First-principles data

Task: estimate the r²SCAN ΔSCF result for a Zn atom (neighbours O at 1.83, 1.88 and 1.90 Å; nearest metal Zn at 2.90 Å; 2.32 Å from the defect) at an O vacancy (charge +2; the missing O was bonded to 4 Zn; nearest metals Zn at 1.9 Å, Zn at 2.0 Å, Zn at 2.3 Å, Zn at 2.4 Å and Ga at 2.9 Å) in Ga-Zn-O in the amorphous phase (Ga:Zn at. ratio 1:5) (remark: not checked against measurements; a learned potential made the glass; without the cell's charged background, about 0.2 eV higher per unit of positive charge).
Answer: Zn 2p core-level binding energy shift relative to the Zn average in the defect-free film 0.86 eV

Task: estimate the r²SCAN ΔSCF result for an interstitial hydrogen atom in zinc-blende ZnS (space group F-43m) (charge +1, atom: Zn with 3 S at 2.25 Å, 2.1 Å from the defect) (remark: such values missed their lab check, which had only other elements).
Answer: binding-energy shift of the Zn 2p photoemission peak from its position in the defect-free material 1.13 eV, initial-state component of the zinc 2p XPS chemical shift, referenced to the defect-free host 1.22 eV and final-state contribution to the Zn 2p core-level shift relative to the perfect crystal -0.09 eV